When the Mn_Hf defect in HfZrO4 in Pc, no. 7 (polar orthorhombic phase, Hf and Zr in alternate (001) planes, charge 0, spin 3/2, about C1 symmetry, nucleus: Mn with 6 O at 1.85 to 2.06 Å, part of the defect and with the most spin) is calculated with DD-PBE0 on HSE06 geometries (remark: not checked against measurements), the ⁵⁵Mn NQCC (eQV_zz/h) is 9.70 MHz.

When the reaction N2H4* → 2 NH2* on Ru(0001) precovered with 1.3 hfac per nm² (1.59 nm² cell, hfac: hexafluoroacetylacetonate) is calculated with RPBE//rev-vdW-DF2 (remark: the clean surface's cell may differ in width), the transition-state energy relative to that on the clean surface, both referenced to the gas phase is -0.29 eV.